{"compound": "AuLa₂LiO₂Se₂", "space_group": "P4̄m2", "system": "neutral selenium antisite on the gold site (Se_Au), supercell size: 32 atoms", "method": "PBE0-1/3", "remark": "doubtful: the cells may differ in a second way, such as a distortion that only some of them made, so their differences needn't come from the stated change", "calculated widest gap near the Fermi level [eV]": 2.199, "calculated gap between filled and empty levels [eV]": 2.199}
{"compound": "Ga₃Hf₃Ta₂", "space_group": "P3̄1m", "system": "neutral vacant hafnium site (Va_Hf), supercell size: 48 atoms", "method": "hybrid DFT (HSE06)", "density of states within about 0.4 eV of the Fermi level [states/eV per atom]": 0.463}
{"compound": "CGeSi₂", "space_group": "C2/m", "system": "(010) facet, 7.0 Å thick film", "method": "DFT (LDA)", "work function [eV]": 4.90}
{"compound": "La2Ir4GaSi3", "space_group": "P-4m2", "system": "neutral Si vacancy (5-fold site), 30-atom cell, from the pure elements", "method": "DFT-PBEsol", "defect formation energy [eV]": 3.80}
{"compound": "ordered Ga₀.₂₅Al₀.₇₅P₀.₂₅Sb₀.₇₅", "space_group": "R3m", "system": "(112̄0) facet, 8.5 Å thick film", "method": "hybrid DFT (HSE06)", "ionization potential [eV]": 5.38}
{"compound": "C₂SeSnV₄", "space_group": "P6̄m2", "system": "(112̄0) facet, 4.6 Å thick film", "method": "DFT (r2SCAN)", "density of states within about 0.2 eV of the Fermi level [states/eV per atom]": 0.586}
{"compound": "ScIn2S4", "space_group": "Imma", "system": "neutral Sc vacancy, 28-atom cell, from the pure elements", "method": "optB88-vdW", "remark": "doubtful: it includes the strain energy of another functional's geometry", "defect formation energy [eV]": 3.71}
{"compound": "Sr3Pt4Ga7", "space_group": "P-1", "method": "DFT (r2SCAN)", "lattice constant a [Å]": 4.369, "lattice constant b [Å]": 8.368, "lattice constant c [Å]": 8.630}
{"compound": "Ga2Al5N7", "space_group": "C2/m", "system": "O substituting for N (next to 5 Al and 1 Ga), 7.14% O", "method": "hybrid DFT (HSE06)", "calculated widest gap near the Fermi level [eV]": 3.857, "calculated gap between filled and empty levels [eV]": 0.000}
{"compound": "HfN₄NbZr₂", "space_group": "R3m", "system": "(112̄0) facet, 6.4 Å thick film", "method": "HSE03", "remark": "doubtful: it includes the strain energy of another functional's geometry", "surface energy [J/m²]": 2.72}
{"compound": "NiPd₃Se₈", "space_group": "C2/m", "system": "selenium-site sulfur (S_Se) (site 2 of 3), 1 of 24 replaced", "method": "HSE06+D3(BJ)", "density of states within about 0.4 eV of the Fermi level [states/eV per atom]": 0.295}
{"compound": "Ba₂O₄Sc", "space_group": "I4/mmm", "system": "(001) facet, 13.2 Å thick film", "method": "AM05", "density of states within about 0.2 eV of the Fermi level [states/eV per atom]": 1.236}
{"compound": "N₄Nb₃V", "space_group": "P3m1", "system": "(112̄0) facet, 4.7 Å thick film", "method": "HSE12+SOC", "remark": "doubtful", "ionization potential [eV]": 3.76}
{"compound": "ScZn2", "space_group": "P63/mmc", "method": "PET-OMat-S (machine-learned potential)", "volume [Å³ per atom]": 17.1}
{"compound": "PdZn3", "space_group": "Pm-3m", "method": "WC", "density of states within about 0.2 eV of the Fermi level [states/eV per atom]": 0.289, "mean Fermi velocity [10⁵ m/s]": 11.70}
{"compound": "N₂SeZr₂", "space_group": "P6₃/mmc", "system": "(101̄1) facet, 9.2 Å thick film", "method": "hybrid DFT (HSE06)", "calculated band gap [eV]": 1.86}
{"compound": "SSeSn", "space_group": "C2/c", "method": "HSE06+D3", "calculated smallest direct gap [eV]": 1.984}
{"compound": "Al₅Ni₂TaTi₂", "space_group": "P4/mbm", "system": "(100) facet, 4.3 Å thick film", "method": "HSE12s", "remark": "doubtful: it includes the strain energy of another functional's geometry", "surface energy [J/m²]": 1.85}
{"compound": "AlN₃Sc₂", "space_group": "I4/mmm", "method": "DFT (r2SCAN)", "volume [Å³ per atom]": 10.5}
{"compound": "CuPt", "space_group": "I4₁/amd", "system": "neutral vacant platinum site (Va_Pt), in the platinum-rich limit, using a cell of 32 atoms", "method": "r2SCAN+D3(BJ)-ATM", "defect formation energy [eV]": 1.17}
{"compound": "BaIrPtS2O4", "space_group": "C2", "method": "DFT (r2SCAN)", "calculated band gap [eV]": 0.00}
{"compound": "Ir₂NiRu₃", "space_group": "P3m1", "system": "(112̄0) facet, 8.1 Å thick film", "method": "r2SCAN+rVV10", "density of states within about 0.2 eV of the Fermi level [states/eV per atom]": 1.367}
{"compound": "BiLa₂O₂", "space_group": "I4/mmm", "system": "lanthanum-site titanium (Ti_La), 1 of 10 replaced", "method": "DFT (LDA)", "density of states within about 0.4 eV of the Fermi level [states/eV per atom]": 0.232}
{"compound": "Al₃Ca₃Ge₂Zn", "space_group": "P6̄2m", "method": "DFT-PBEsol", "density of states within about 0.4 eV of the Fermi level [states/eV per atom]": 0.320}
{"compound": "C₄MoSiTi₂", "space_group": "P3m1", "system": "silicon-site gallium (Ga_Si) (site 1 of 2), 1 of 6 replaced", "method": "DFT-PBEsol", "density of states within about 0.4 eV of the Fermi level [states/eV per atom]": 0.385}
{"compound": "BrHK₂O", "space_group": "P2₁/m", "method": "WC", "volume [Å³ per atom]": 22.5}
{"compound": "Co₂CuPt₂", "space_group": "Imm2", "system": "(110) facet, 6.4 Å thick film", "method": "PET-OMat-S (machine-learned potential)", "surface energy [J/m²]": 1.66}
{"compound": "Ag₃Al₅", "space_group": "P4/mmm", "system": "(110) facet, 10.1 Å thick film", "method": "DFT (r2SCAN)", "surface energy [J/m²]": 1.03}
{"compound": "Na₃P₂SbSr₃", "space_group": "P31m", "system": "phosphorus-site carbon (C_P), 1 of 6 replaced", "method": "DFT (r2SCAN)", "lattice constant a [Å]": 7.766, "lattice constant c [Å]": 4.670, "mean distance from the doped site to its 9 nearest neighbours [Å]": 3.163, "change in volume per atom [%]": -0.835}
{"compound": "ZrTiCo2Ni12", "space_group": "I4/mmm", "method": "DFT (LDA)", "energy of formation [eV per atom]": -0.19}
{"compound": "Ge₄Ir₃La₂Zn", "space_group": "C222", "system": "neutral vacant germanium site (Va_Ge) (site 1 of 3), supercell size: 30 atoms", "method": "vdW-DF-C09", "density of states within about 0.4 eV of the Fermi level [states/eV per atom]": 0.526}
{"compound": "MoSi2-type AlAu₂", "system": "aluminum-site cadmium (Cd_Al), 1 of 16 replaced", "method": "DFT-PBEsol", "substitution energy [eV]": 0.91}